A neutral Li interstitial in Si2CGe (space group P-4m2) (32-atom cell, from the pure elements) was studied in r2SCAN+D3(BJ)-ATM+SOC (remark: doubtful: it includes the strain energy of another functional's geometry), where its formation energy equals 0.44 eV. Within DFT (LDA), a neutral Hf vacancy in HfZrTiN₃ (space group P3m1) (24-atom cell, from the pure elements) (remark: doubtful: it includes the strain energy of another functional's geometry) is found to have a formation energy of 3.93 eV. A neutral native Si interstitial in CdSiMoO₆ (space group P312) (27-atom cell, from the pure elements) was studied in DFT-PBEsol (remark: doubtful), where its formation energy equals -1.83 eV. Within MACE-MPA-0 (machine-learned potential), a neutral native Ga interstitial in ordered Ga₀.₂₅Al₀.₇₅As (space group Amm2) (64-atom cell, from the pure elements) is found to have a formation energy of 1.86 eV. A neutral Ti antisite on the Mo site in Ti₂MoNi (space group Fm3̄m) (32-atom cell, from the pure elements) was studied in DFT-PBEsol, where its formation energy equals 0.88 eV. A neutral Ge-on-Te antisite (site 3 of 4) in Sn4GeSeTe4 (space group Cm) (30-atom cell, from the pure elements) was studied in MACE-MPA-0 (machine-learned potential), where its formation energy equals 1.27 eV. A neutral Fe vacancy in Fe₂Ni (space group Immm) (27-atom cell, Fe-rich) was studied in DFT-PBEsol, where its formation energy equals 1.81 eV. Within PET-MAD-S 1.6+D3(BJ) (machine-learned potential), a neutral As antisite on the Ag site in SrAgAs (space group P6₃/mmc) (24-atom cell, from the pure elements) is found to have a formation energy of 0.80 eV. Within DFT-PBEsol, a neutral Ag vacancy in KMo₂AgC₂ (space group P6̄m2) (24-atom cell, from the pure elements) is found to have a formation energy of 1.65 eV. Within SCAN, a neutral C interstitial in γ-MoC (space group P-6m2) (36-atom cell, C-rich) (remark: doubtful: it includes the strain energy of another functional's geometry) is found to have a formation energy of 3.72 eV. Within PET-OMAD-S (machine-learned potential), a neutral Ti vacancy in WTiSe₂Te₂ (space group P3m1) (24-atom cell, from the pure elements) (remark: doubtful: it includes the strain energy of another functional's geometry) is found to have a formation energy of 3.18 eV. Within DFT-PBEsol, a neutral N vacancy in sinoite (Si₂N₂O) (30-atom cell, from the pure elements) is found to have a formation energy of 5.64 eV. Within PBE+D3(BJ), a neutral Cd vacancy in chalcopyrite CdGeAs₂ (32-atom cell, from the pure elements) (remark: doubtful: it includes the strain energy of another functional's geometry) is found to have a formation energy of 1.92 eV. A neutral Al-on-Ga antisite in Al3GaN4 (space group Pm-3m) (32-atom cell, from the pure elements) was studied in r2SCAN+D3(BJ) (remark: doubtful: it includes the strain energy of another functional's geometry), where its formation energy equals -2.68 eV. Within PET-OMat-S (machine-learned potential), a neutral Cu-on-Al antisite (next to 12 Al) in CuAl7 (space group Cmmm) (32-atom cell, Cu-rich) is found to have a formation energy of -0.12 eV. When Si (Fd-3m) is measured, the vacancy formation energy is 3.6 eV (EPR). A neutral Si vacancy in Si (space group Ia-3) (32-atom cell, from the pure elements) was studied in MACE-MPA-0 (machine-learned potential), where its formation energy equals 1.76 eV. Within LAK, a neutral Os vacancy in OsAl2 (space group I4/mmm) (under -1.6% of biaxial strain in the (001) plane, 27-atom cell, Os-rich) (remark: doubtful: it includes the strain energy of another functional's geometry) is found to have a formation energy of 3.39 eV. A neutral Si vacancy in pyrite-type SiP₂ (space group Pa3̄) (24-atom cell, P-rich) was studied in DFT-PBEsol, where its formation energy equals 2.52 eV. Within PW91, a neutral Te vacancy (site 3 of 3) in WMoSeTe3 (space group P3m1) (24-atom cell, from the pure elements) (remark: doubtful: it includes the strain energy of another functional's geometry) is found to have a formation energy of 2.19 eV. A neutral interstitial H atom in ordered Hf₀.₂₅Zr₀.₇₅O₂ (space group I4̄2m) (24-atom cell, from the pure elements) was studied in MACE-MPA-0 (machine-learned potential), where its formation energy equals 0.65 eV. Within MACE-MPA-0 (machine-learned potential), a neutral Fe antisite on the Pt site in L10 FePt (32-atom cell, Pt-rich) is found to have a formation energy of 1.13 eV. Within DFT-PBE, a neutral Ag vacancy in AgCu₂Sn (space group P2₁/m) (32-atom cell, from the pure elements) (remark: doubtful: it includes the strain energy of another functional's geometry) is found to have a formation energy of 0.29 eV. A neutral Zr antisite on the Hf site (site 1 of 2) in Hf₂ZrTiO₈ (space group Pmm2) (24-atom cell, from the pure elements) was studied in DFT-PBE (remark: doubtful), where its formation energy equals 0.31 eV. A neutral Ge-on-Se antisite in GeSb2Se2Te2 (space group R-3m) (28-atom cell, from the pure elements) was studied in SevenNet-l3i5 (machine-learned potential), where its formation energy equals 0.42 eV.